[rev-vdW-DF2] reaction RuO(dmbd)* → RuO* + dmbd* on Ru(10-15), dmbd: 2,3-dimethylbutadiene (remark: this method missed its lab check): forward barrier Ea,fwd, referenced to the adsorbed reactant = 0.28 eV
[BEEF-vdW on rescaled rev-vdW-DF2 geometries] Si-terminated tetragonal WSi2(112) with one W atom 5.1 Å below the surface replaced by Ag (remark: the same calculation in rev-vdW-DF2 missed its lab check on pure metals): substitution energy E_sub (Ag on the W site, elemental solid reference states) = 3.43 eV
[r2SCAN with HSE06 band edges] zinc-blende GeSi in F-43m, P substituting for Si (P_Si) (remark: a further charge may be stable; this method missed its lab check): highest stable charge state = 1 e, lowest thermodynamically stable charge state = 0.00 e
[optB88-vdW//rev-vdW-DF2] elementary step C2* → 2C* on silicon-terminated TaSi2(10-12) (remark: the same calculation in rev-vdW-DF2 missed its lab check; the saddle has no imaginary mode on a rigid slab): forward barrier Ea,fwd, referenced to the adsorbed reactant = 1.20 eV
[r2SCAN meta-GGA] H at the Mo/SiO2 coincidence phase boundary, (110) plane of Mo against the O-terminated (0001) plane of α-quartz SiO2, lowest-energy interstitial position, area per solute 1.19 nm², commensurate at 17:6 surface cells, twist angle of 4.7°, in-plane strains of -0.9% and -4.3% in SiO2 (remark: not checked against measurements; an idealized interface, with no sites tried inside the SiO2; the partner has distorted): solute binding energy relative to an interstitial site in bulk Mo, negative if bound = -1.08 eV
[RPBE + Boltzmann transport] Nb3Be2 in P4/mbm (remark: the same calculation in r2SCAN missed its lab check; the mean free path is too short for Boltzmann transport to be reliable): electrical resistivity due to phonon scattering at 373 K, current along a = 63.8 μΩ cm, ρph along the c axis at 373 K = 38.6 μΩ cm, orientationally averaged phonon-limited resistivity at 373 K = 52.4 μΩ cm
[r2SCAN + T-matrix and Boltzmann transport] α-alumina in R-3c, vanadium substituting for Al, 1 × 10^20 defects per cm^3, each with charge -1 and 3 unpaired electrons, no phonon scattering by free carriers (remark: this method missed its lab check on dopants that give free carriers; the defect's scattering is probably a little low; leaves out scattering by the defect's spin or reorientation): κ_lat perpendicular to c at 300 K = 34.4 W/m-K, lattice thermal conductivity along the c axis at 300 K = 35.2 W/m-K
[DFT (PBEsol)] wurtzite-structure AlN containing 8.33 at.% zinc and 8.33 at.% hafnium relative to total cations, (0001) film, +3% biaxial strain, one Al40Zn4Hf4N48 SQS, single-domain (remark: not checked against measurements): elastic stiffness C11 = 299 GPa, elastic stiffness C12 = 107 GPa, elastic stiffness C13 = 112 GPa, elastic stiffness C33 = 212 GPa, elastic stiffness C44 = 110 GPa